Calculated properties

Within r²SCAN+rVV10, Sn$_{3}$TiS$_{7}$Te in P3m1 (-1.2% uniaxial strain along [11-20]) is found to have an average Poisson strain of 0.323 %.

Within r²SCAN, CoPtSi in P4/nmm (-0.75% uniaxial strain along [001]) is found to have an average Poisson strain of 0.294 %.

Within r²SCAN, Ti$_{2}$WTa$_{3}$C$_{6}$ in P$\bar{3}$m1 (-0.5% uniaxial strain along [11-20]) is found to have an average Poisson strain of 0.116 %.

Within r²SCAN+D3(BJ), Ti$_{2}$Se$_{3}$Te in P$\bar{6}$m2 (+2.4% uniaxial strain along [0001]) is found to have an average Poisson strain of -0.253 %.

Within HSE, 27H-silicon carbide (-0.5% uniaxial strain along [11-20]) is found to have an average Poisson strain of 0.073 %.

Within HSE, AlGa$_{3}$In$_{4}$As$_{8}$ in P$\bar{4}$m2 (-1.5% uniaxial strain along [110]) is found to have an average Poisson strain of 0.435 %.

wurtzite magnesium selenide in P6$_{3}$mc (-0.75% uniaxial strain along [11-20]) was studied in HSE, where its average Poisson strain equals 0.256 %.

InSc$_{2}$S in R$\bar{3}$m (-1.5% uniaxial strain along [1-100]) was studied in r²SCAN, where its average Poisson strain equals 0.418 %.